Calculated properties

InPd6Sb (P4/mmm) by GGA-PBEsol -> volume per atom 15.7 Å³/atom
Cd2S3Sn2Te (Cm) by GGA-PBEsol -> volume per atom 23.5 Å³/atom
PtS8Sn2V (P2/m), -2.4% uniaxial deformation along [100] by vdW-DF-cx -> density of states within about 0.4 eV of the Fermi energy 0.306 states/eV per atom, spin polarization ratio near the Fermi energy 57.80 %, largest local spin magnetic moment μ_spin 1.178 μ_B
RbTaCl6 (R-3m) by GGA-PBEsol -> theoretical minimum direct energy gap 2.743 eV
Cu2HgS2Se2Sn (P1) by r²SCAN -> cell parameter a 6.929 Å, lattice parameter b 6.970 Å, lattice parameter c 8.038 Å, D_calc 6.044 g cm⁻³, average distance from each atom to its closest neighbor 2.381 Å, shortest Sn nearest-neighbour distance 2.459 Å
LaPtPb2Si (I4mm) by HSE -> theoretical energy gap 0.00 eV
Ir5Co7 (P3m1) by DFT-LDA (remark: not the ground state) -> density of states within about 0.4 eV of the Fermi energy 1.310 states/eV per atom, spin polarization ratio near the Fermi energy 0.27 %, largest local spin magnetic moment μ_spin 1.576 μ_B
AgCuHgSnTe4 (I-4), +0.75% (001) biaxial strain by HSE -> theoretical energy gap 0.22 eV
Pd2NCl (P-6m2), on the lattice of Cu2NCl by rev-vdW-DF2 -> density of states within about 0.4 eV of the Fermi energy 0.814 states/eV per atom
MoP2 (C2/m) by TPSS -> density of states within about 0.2 eV of the Fermi energy 0.242 states/eV per atom
SSeSi (Pccm) by GLLB-SC -> theoretical energy gap 3.80 eV
LiTaTe2 (P63/mmc) by GGA-PBEsol -> elastic modulus C13 36.07 GPa, elastic modulus C33 78.69 GPa, elastic modulus C44 35.74 GPa, ν_VRH 0.234, speed of sound (longitudinal, polycrystalline) 3.564 km s⁻¹, transverse sound velocity v_t of the polycrystalline aggregate 2.101 km s⁻¹